At the r2SCAN level, Au8AgCuBa4Sb6 [I-42m] shows a ΔE_mix vs. P-4m2 Ba2AgAu4Sb3 and P-4m2 Ba2CuAu4Sb3 of -2.857 meV per atom.